compound, space group, system, measured, method, formation energy from the elements [eV/atom]
Sc2Lu3N4, "R-3m, no. 166", no spin, -, DFT (r2SCAN), -1.9
BAsO3, "R3, no. 146", -, -, r2SCAN+rVV10, -1.9
Mg4RuRh6P6, Im-3m, -, -, DFT (PBEsol), -0.8
HfCl4, "P2/c, no. 13", -, formation enthalpy -991.9 kJ/mol (298 K), r2SCAN+rVV10, -2.2
Mo3TaC4, "P63/mmc, no. 194", -, -, DFT (r2SCAN), -0.2
Au2OsTa4, "I4/mmm, no. 139", -, -, DFT (r2SCAN), -0.2
Ga38As33, "P31m, no. 157", no spin, -, r2SCAN+rVV10, -0.3
MgHg2Cd2Se5, I-4m2, -, -, r2SCAN+rVV10, -0.7
Sn4SF6, R3, -, -, optB86b-vdW, -2.0
CoNi4Be2Bi, P4/nmm, -, -, DFT (r2SCAN), -0.1
In7Te8Cl5, P1, -, -, r2SCAN+rVV10, -0.7
Ni16Ge15Te, "Pm, no. 6", -, -, DFT (r2SCAN), -0.2
Zr2CsOTe2, "P4/mmm, no. 123", -, -, r2SCAN+rVV10, -1.8
CaMnB2O6, "R-3, no. 148", -, -, hybrid DFT (HSE06), -2.5
SiC, "P63, no. 173", -, "SiC (phase not stated): formation enthalpy -65.3 kJ/mol (298 K, marked uncertain)", hybrid DFT (HSE06), -0.2
B4As3S4, "P-3, no. 147", -, -, r2SCAN+rVV10, -0.3
Zn2BaSi2, "I4/mmm, no. 139", -, -, DFT (r2SCAN), -0.4
Zr7As8, "Fm-3m, no. 225", -, -, r2SCAN+rVV10, -1.2
Ba5V5O14, P-3m1, -, -, r2SCAN+U, -2.9
BeHfTe3, Cmc21, -, -, HSE06+D3, -0.6
NaSr4SnSe4, P-4, -, -, DFT (r2SCAN), -1.9
Pd2Ni9B10, "C2/m, no. 12", -, -, DFT (r2SCAN), -0.2
SiSe2, "P21/c, no. 14", -, "SiSe2 (phase not stated): formation enthalpy -177.6 kJ/mol (single crystal, 298.15 K, fluorine combustion calorimetry)", HSE06+D3, -0.5
Nb7CuS16, "P2/c, no. 13", -, -, optB88-vdW, -1.0
SnIn2Ir2, "P63/mmc, no. 194", -, -, DFT (r2SCAN), -0.1
In4Tl2AuCs2, "I4/mmm, no. 139", -, -, r2SCAN+rVV10, -0.2
NaCl-type LaTe, -, -, "formation enthalpy -279.2 kJ/mol (298 K, Knudsen effusion mass spectrometry)", r2SCAN+rVV10, -1.8
Pt3Nd7H, "P63mc, no. 186", no spin, -, DFT (r2SCAN), -0.8
In16Ga15Si2P31, Pm, -, -, r2SCANh, -0.4
GaAlAs2, Pna21, -, -, DFT (r2SCAN), -0.5
Mn2As, F-43m, -, -, DFT (r2SCAN), -0.2
Cu3Si, "I4/mmm, no. 139", -, "Cu3Si (phase not stated): formation enthalpy -13.6 kJ/mol, or -0.0352 eV/atom", DFT (r2SCAN), 0.0